Formula	Space group	System	Theory	Remark	Result
low quartz (silicon dioxide)	-	Li at an interstitial site neighboring Si-site Ga, charge +1, spin 1/2, about C1 symmetry, nucleus: O with 1 Si at 1.61 Å, 1 Ga at 1.81 Å and 1 Li at 1.94 Å, 3.02 Å from the atom with the most spin	PBEsol on HSE06 geometries	HSE06, which gave the structure, may spread the hole too far	isotropic hyperfine interaction with the oxygen-17 nucleus -0.24 MHz; anisotropic ¹⁷O hyperfine coupling constant b (A∥ = a + 2b) -7.25 MHz; electric quadrupole interaction constant eQV_zz/h of O-17 -4.76 MHz; spin-up minus spin-down electron count in the atom's Voronoi cell 0.045 electrons
amorphous indium-zinc oxide (1:5 In:Zn)	-	Zn atom (bonded to 4 O at 1.88 to 2.17 Å) (the higher in coupling of 2 such), defect-free quenched configuration #4	HSE06 on r²SCAN geometries	such values missed their lab check; a learned potential made the glass	⁶⁷Zn quadrupole coupling C_Q (eQV_zz/h) 41.6 MHz
uncovered (0001) face of ruthenium	-	band of the C-H stretch of CH3 bonded to N (the higher in wavenumber of 2 such; 2 modes per cell) at the reacting site before the step NMe2* → NMe* + CH3* (earlier: NMe2 is adsorbed alone), 1.0 nm² per periodic cell	r²SCAN+rVV10	not checked against measurements	IR intensity per cell with the field normal to the surface 52 km/mol
clean Ge(001)-(2×1) apart from the reaction site	-	reaction CH3* → CH2* + H* (decomposition of an adsorbed fragment; the group's H moves to a surface Ge atom that is three or more bonds from its site) at the two atoms of one dimer (Ge-CH3 and Ge-H), in-plane supercell area 2.56 nm²	HSE06-D3(BJ)//r²SCAN+rVV10	not checked against measurements; other bonds change too	reaction energy, E(products) − E(reactants) 1.02 eV
carbon (C)	#227	C self-interstitial neighboring substitutional S, charge +2, C1 symmetry, local vibrational mode: the highest of 3 found about its light atoms, mainly a stretch of C-C	PBEsol at r²SCAN's lattice	-	ω_harm 1816 1/cm
reaction Zr(CH3)2(Cp)* → Zr(CH3)(Cp)* + CH3* on Al-terminated D023-ZrAl3(110)	-	-	optB88-vdW//rev-vdW-DF2	the same calculation in rev-vdW-DF2 missed its lab check	activation energy from the adsorbed reactant 0.26 eV
added P atom in a-Mo2C	-	atom relaxed after insertion at the largest voids, unweighted mean over sites	DFT-r2SCAN	a learned potential made the glass	P Bader charge at the local minimum -0.90 e; volume assigned to phosphorus at rest by Bader partitioning of the charge density 14.6 Å^3; magnetic moment on P at its relaxed site 0 μB; distance from P to its nearest neighbor at rest 2.28 Å
cubic Y2O3	Ia-3	interstitial H next to interstitial O, charge 0, spin 1/2, about C1 symmetry, nucleus: Y with 6 O at 2.25 to 2.30 Å, 4.18 Å from the atom with the most spin	DFT-HSE06	this charge is never the stable one	spin-up minus spin-down electron count in the atom's Voronoi cell 0.004 electrons; p-projected spin magnetization within the atom's PAW sphere 0.007 electrons; Nd↑ − Nd↓ in the atom's PAW sphere 0.004 electrons; f-electron spin density integrated over the atomic PAW sphere 0.002 electrons